First-principles data

formula & system & theory & remark & indium-115 quadrupolar coupling C_Q [MHz] & electric field gradient asymmetry parameter \\
\hline
amorphous InGaZnO4 (cooled at 270 K/ps) & In atom (bonded to 5 O at 2.09 to 2.19 Å), defect-free, quenched sample 5 & DFT-r2SCAN & such values missed their lab check, which had only other elements; a learned potential made the glass; the sign means little, as η is near 1 & -190 & 0.96 \\